Calculated properties

formula & space group & case & method & result \\
\hline
trigonal Mg2Ga2SeS4 & P-3m1 & Ga-site Ge (Ge_Ga) & the study of a defect in HSE06 (on r2SCAN+rVV10's structures) & HSE06 donor charge transition level below the conduction band minimum 0.71 eV; acceptor transition level of the defect above the valence band maximum (HSE06) 0.67 eV; HSE06 energy separation between the deepest defect level and the nearest band edge 0.67 eV \\
cubic Ce4Rh12Si & Im-3m & - & r2SCAN meta-GGA & volumetric mass density 10.81 g/cm^3; E_hull (compound itself excluded from the hull) -6 meV/atom; atomization energy per atom 5.80 eV atom⁻¹; electronic DOS g(E_F) 0.94 per eV per atom \\